Formula; Space group; Case; measured; Functional; Remark; Result
BaPbBr₆; R3̄m; -; -; DFT-PBEsol; -; formation energy -1.20 eV/atom
AlBN₂; Pmmn; at 1.5 GPa; -; GLLB-SC; -; theoretical band-gap energy 5.78 eV
Y₂AlBN₄; Cm; -; -; MACE-MPA-0 (machine-learned potential); -; atomic volume 13.4 Å³ per atom
InGaSbP; R3m; -; -; PET-OMat-S (machine-learned potential); -; atomic volume 28.3 Å³ per atom
MgCu₂ZnO₄; Pmmm; -; -; DFT-PBE; -; formation energy -1.24 eV/atom
LaScN₂; P4/mmm; -; -; AM05; doubtful; average DOS within approximately ±0.2 eV of the Fermi level 0.137 states/eV per atom
MoSi₇C₈; R3m; at 2 GPa; -; GFN1-xTB (tight binding); -; atomic volume 11.5 Å³ per atom
NaCuNb₂O₆; R3; -; -; DFT-PBEsol; -; formation energy -2.24 eV/atom
HfSiO₄ (hafnium(IV) silicate); I4₁/amd; +4.5% shear strain between [110] and [001]; unstrained HfSiO4 (amorphous): band gap = 6.0 eV; HSE06@PBE; -; theoretical band-gap energy 7.40 eV
Ba2GaTaO6; P4/mmm; +1.2% biaxial strain in the (100) plane; -; HSE06@PBE; -; theoretical band-gap energy 3.17 eV
TiMoN₂; P6₃/mmc; +2% biaxial strain in the (0001) plane; -; PET-OMAD-S (machine-learned potential); -; atomic volume 9.9 Å³ per atom
tetragonal Ruddlesden-Popper Sr₃Hf₂O₇; -; +0.8% biaxial strain in the (001) plane; -; DFT-PBE; -; atomic volume 15.2 Å³ per atom
fluorite-type nickel disilicide; -; +2.4% uniaxial strain along [001]; -; MACE-MPA-0 (machine-learned potential); -; lowest zone-centre optic mode frequency (negative when imaginary) 248.9 cm-1
RhCo₄Ag; P6̄; +1.5% biaxial strain in the (10-10) plane; -; DFT-PBE; -; "average DOS within approximately ±0.2 eV of the Fermi level 0.879 states/eV per atom; spin polarization near the Fermi level -69.34 %; maximum local spin moment 1.810 Bohr magnetons; strain energy Es 5.101 meV/atom; half-trace of the in-plane stress tensor (compression negative) 4.318 GPa"
Bi₂MnFeO₆; P4/mmm; at 16 GPa; -; DFT-PBE; -; atomic volume 10.7 Å³ per atom
V₄CN₃; Cmmm; -; -; DFT (LDA); -; formation energy -1.37 eV/atom